HSE predicts that Mg3PtZn2 in P4/mmm has a volume of 17.1 Å³/atom.
GGA-PBEsol gives Rb2SCl4IBr in I4mm a lowest optical phonon at the zone centre (negative if imaginary) of 19.10 cm⁻¹, a mean electronic relative permittivity of 4.729 and a long-wavelength refractive index (mean over directions) of 2.175.
WC gives AgCuAl2 in Pmm2 a density of states within about 0.2 eV of the Fermi level of 0.215 states/eV per atom and a mean Fermi velocity of 7.821 10⁵ m/s.
HSE06+D3 predicts that CS2 (carbon disulphide) in Pa-3 has a density of 1.373 g/cm³, a mean distance to the nearest neighbour of 1.542 Å, a lattice constant a of 7.168 Å and a mean distance from the S site to its first shell of neighbours of 1.542 Å. In experiments on CS2 (phase not stated), the density is 1.5539 g/cm³ (157.5 K).
GGA-PBEsol gives PbTa2O6 (lead metatantalate) in P4/mmm (+1.5% strain applied along the [001] axis) a lowest optical phonon at the zone centre (negative if imaginary) of -43.32 cm⁻¹, a mean electronic relative permittivity of 6.096, a long-wavelength refractive index (mean over directions) of 2.469 and a birefringence (extraordinary less ordinary index) of -0.086.
HSE gives PdNi2InSb in P3m1 (at 2.5 GPa) a density of states within about 0.2 eV of the Fermi level of 0.372 states/eV per atom.
CAM-B3LYP gives NaYF4 (sodium yttrium tetrafluoride) in P4/mmm a calculated smallest direct gap of 12.62 eV.
HSEsol predicts that KLa2RuO6 in C2/m (remark: not the ground state) has a hole mass (harmonic mean over directions) of 2.692 m_e and a largest spin moment on one atom of 1.835 μB.
DD-r2SCANH predicts that In4Se3S in R3m has a calculated smallest direct gap of 1.576 eV.
r2SCAN+rVV10 predicts that ZrTaB4 in P6/mmm (2 + 2 superlattice) has a density of states within about 0.4 eV of the Fermi level of 0.185 states/eV per atom.
GGA-PBEsol predicts that Sc2AgSn in Fm-3m has a formation energy of -0.53 eV/atom.
r²SCAN predicts that YSF in Pnma (-1% biaxial strain in the (001) plane) has a lowest optical phonon at the zone centre (negative if imaginary) of 38.10 cm⁻¹, a mean electronic relative permittivity of 4.190 and a long-wavelength refractive index (mean over directions) of 2.047.